DFT results

Task: estimate the DFT (r2SCAN) result for the (111) surface of YPt8P2 [C2/m].
Answer: surface energy 1.51 J/m²

Q: What does r2SCAN+rVV10 give for a (102) slab of tetragonal Nb5Ge3?
A: The surface energy is 2.55 J/m².

Q: What does DFT (r2SCAN) give for a (11-21) slab of Zr6FeGa2 [P-62m, #189]?
A: The surface energy is 1.73 J/m².

Task: estimate the DFT (r2SCAN) result for a (120) slab of Y15MoO18(O2)7 [Cm, #8] (remark: may be polar).
Answer: surface energy 0.84 J/m²

Q: What does DFT (r2SCAN) give for a (111) slab of HfZrIr [Fmmm, #69]?
A: The surface energy is 1.94 J/m².

Q: What does DFT (r2SCAN) give for a (111) slab of Ti2VO6 [P4_2/mnm, #136] (remark: may be polar)?
A: The surface energy is 1.10 J/m².

Task: estimate the DFT (r2SCAN) result for a (001) slab of Cu3Ag [P4/nmm, #129].
Answer: surface energy 0.97 J/m²

Q: What does DFT (r2SCAN) give for a (21-30) slab of LaPt5 [P6/mmm, #191]?
A: The surface energy is 1.75 J/m².